{"compound": "WF6/W(110)", "method": "rev-vdW-DF2", "remark": "an adsorbed state has a lower form, perhaps behind a barrier; some starts fell apart, so it may be short-lived", "nearest-neighbour F_ads–W_surf distance [Å]": 2.18, "longest W–F bond in the adsorbed species [Å]": 1.99}